{"formula": "Ti10CdIn", "sg": "C2/m", "xc": "PET-OMAD-S (machine-learned potential)", "remark": "doubtful: it relaxed to a cell whose proportions differ from the given one's by over 8%; without LO-TO splitting", "highest-frequency Γ mode without LO–TO splitting [1/cm]": 258}
{"formula": "rhombohedral ordered Sn₀.₈Ge₀.₂Se", "sg": "R3̄m, #166", "xc": "PBEsol", "Voigt–Reuss–Hill shear modulus [GPa]": 33.74, "VRH Young's modulus [GPa]": 84.70, "elastic modulus C11 [GPa]": 100.0, "elastic modulus C12 [GPa]": 27.86, "elastic modulus C13 [GPa]": 44.46, "elastic modulus C33 [GPa]": 85.39}
{"formula": "tetragonal ordered In₀.₅Ga₀.₁₂₅Al₀.₃₇₅As", "sg": "P4̄m2, #115", "xc": "M08-HX", "calculated electronic band gap [eV]": 3.70}
{"formula": "tetragonal CoNiCu₄", "sg": "P4/mmm, #123", "xc": "r2SCAN", "lowest q = 0 optical phonon frequency ν_opt (minus sign if imaginary) [1/cm]": 92.34}
{"formula": "MgPd2Al", "sg": "Fm-3m", "xc": "WC", "remark": "doubtful", "mean Fermi speed [10⁵ m/s]": 9.388}
{"formula": "stannite Cu2ZnSiTe4", "sg": "I-42m", "case": "+1.2% biaxial strain in the (100) plane", "xc": "r2SCAN", "volume per atom [Å^3/atom]": 26.9}
{"formula": "orthorhombic ScIn₃O₄Cl₂Br₂", "sg": "Fmm2, #42", "xc": "rVV10", "volume per atom [Å^3/atom]": 20.6}
{"formula": "tetragonal Sr₃Sc₂O₅S", "sg": "P4/mmm, #123", "xc": "PBEsol", "remark": "without LO-TO splitting", "highest-frequency Γ mode without LO–TO splitting [1/cm]": 733}